compound	space group	case	method	remark	result
Au8AgZn6	-	(0001)-oriented film, about 11 Å thick, orientation given in the ordered crystal's axes, with copper in place of the outermost gold	GGA-PBEsol	doubtful	density of states within about 0.2 eV of the Fermi level 0.334 states/eV per atom
Fe3Co2Ni2	R3m	-	r²SCAN	-	density of states within about 0.2 eV of the Fermi level 0.857 states/eV per atom; spin polarisation near the Fermi level -68.75 %; largest spin moment on one atom 2.890 μB
Au5Cu	P-62m	(10-10) slab, 12.7 Å thick film	HSEsol	-	density of states within about 0.2 eV of the Fermi level 0.220 states/eV per atom
RuO3	P6_322	(11-20) slab, 4.7 Å thick film	r²SCAN	-	density of states within about 0.2 eV of the Fermi level 0.659 states/eV per atom
Cu2Al5	-	(101)-oriented film, t ≈ 8 Å, outermost Cu atoms replaced with Ni	GGA-PBEsol	-	density of states within about 0.2 eV of the Fermi level 0.399 states/eV per atom
Sr2Mn3As2O2	I4/mmm	(100) slab, 7.8 Å thick film	vdW-DF	-	density of states within about 0.2 eV of the Fermi level 0.586 states/eV per atom; spin polarisation near the Fermi level -49.87 %; largest spin moment on one atom 4.339 μB
γ′-TaCo3	-	-	r²SCAN	-	density of states within about 0.2 eV of the Fermi level 0.701 states/eV per atom; mean Fermi velocity 3.035 10⁵ m/s
Ni4AgAl5	P4/mmm	(101) slab, 11.3 Å thick film	HSE	-	density of states within about 0.2 eV of the Fermi level 0.311 states/eV per atom